Simulation summary

1. Ni₃In₂Ge in P6/mmm, -0.8% (112̄0) biaxial strain: DFT-HSE06 density of states N(E) averaged over approximately E_F ± 0.2 eV 0.385 states/eV per atom, energy difference ΔE with respect to the unstrained lattice 0.951 meV per atom, ⟨σ_∥⟩ (tension positive) -1.213 GPa
2. Sr₃Ga₂SnSi in Imm2: DFT-PBEsol density of states N(E) averaged over approximately E_F ± 0.2 eV 0.310 states/eV per atom, shear modulus (VRH average) 30.72 GPa, aggregate Young's modulus Y (VRH) 74.51 GPa, Poisson's ratio ν_H in the Hill approximation 0.213, longitudinal wave velocity of the polycrystalline aggregate 4.257 km/s, aggregate shear-wave velocity V_S 2.571 km/s